DFT results

We ran DFT-r2SCAN on the (101) surface plane of Co2TiScSi2 [#11] (remark: on (101), next to Co, Si and Ti) and found that its energy of dissociatively adsorbed N2 with adjacent fragments, using the r²SCAN functional is -1.44 eV.
We ran DFT-r2SCAN on the (10-10) surface plane of Al12Ru4Y3 [#194] (remark: on the YAl2 side of (10−10), next to Al, Ru and Y) and found that its energy of dissociatively adsorbed N2 with adjacent fragments, using the r²SCAN functional is -1.98 eV.
We ran DFT-r2SCAN on the (112) surface of TaWB2 [C2/m] (remark: on (112), next to B, Ta and W) and found that its energy of dissociatively adsorbed N2 with adjacent fragments, using the r²SCAN functional is -2.03 eV.
We ran DFT-r2SCAN on the (0001) surface plane of C14 Be2Fe (remark: on the Fe side of (0001), next to Be and Fe) and found that its energy of dissociatively adsorbed N2 with adjacent fragments, using the r²SCAN functional is -1.31 eV.
When the (010) surface plane of Ni3Mn2La [#65] is calculated with DFT-r2SCAN (remark: on the Ni side of (010), next to La, Mn and Ni), the energy of dissociatively adsorbed N2 with adjacent fragments, using the r²SCAN functional is -1.83 eV.
When the (001) surface plane of SnRuLaH [#62] is calculated with DFT-r2SCAN (remark: on (001), next to La, Ru and Sn), the energy of dissociatively adsorbed N2 with adjacent fragments, using the r²SCAN functional is -0.80 eV.
We ran DFT-r2SCAN on the (20-1) surface of V7S8 [C2/m] (remark: on the first side of (20−1), next to V) and found that its energy of dissociatively adsorbed N2 with adjacent fragments, using the r²SCAN functional is -1.50 eV.
When the (100) surface of antiperovskite La3InO [Pm-3m] is calculated with DFT-r2SCAN (remark: on the La2O side of (100), next to La), the energy of dissociatively adsorbed N2 with adjacent fragments, using the r²SCAN functional is -3.60 eV.